r2SCAN+rVV10 gives C8H6AgF6N4P (space group Fdd2) a density of states effective mass for electrons of 6.7 m₀, a conduction band effective density of states Nc at 300 K of 4.3e+20 cm⁻³, an energy difference between the first and second conduction bands of 0.07 eV, a valence-band hole effective mass of 6.6 m₀, a hole DOS effective mass of 11 m₀ and an effective density of states at the valence band edge at 300 K of 9.3e+20 cm⁻³.

r2SCAN predicts that tetragonal TiCuSi₂ (space group P4/nmm) has a 3d-projected local density of states at the Fermi level per eV per titanium atom of 1.08, a 3d-projected local density of states at the Fermi level per eV per copper atom of 0.15 and a 3p-projected local density of states at the Fermi level per eV per silicon atom of 0.24.

HSE06 gives Ba2InAsO (space group P21/m) a calculated band gap of 1.01 eV.

r2SCAN+rVV10 gives rhombohedral ordered Sr₀.₇₅Ca₀.₂₅Br₂ (space group R3̄m) a valence-band separation Ev1 − Ev2 of 0.28 eV.